Compound	System	Theory	Breaking Ir-O bond distance at the TS [Å]	Magnitude of the imaginary vibrational wavenumber at the saddle point, slab kept rigid [cm⁻¹]	Transition-state net Bader charge of the adsorbate [e]	ΔZPE‡ (forward) [eV]
reaction Ir(hfac)(CO)2* → Ir(CO)2* + hfac* on Ir(211) precovered with 7.7 O per nm²	1.82 nm² cell, hfac: hexafluoroacetylacetonate	rev-vdW-DF2	2.59	61	0.00	-0.06